Simulation summary

PBE predicts that NiCu$_5$ in C2/m, #12 (-2.25% biaxial strain in the (001) plane) has a computed bandgap energy of 0.00 eV.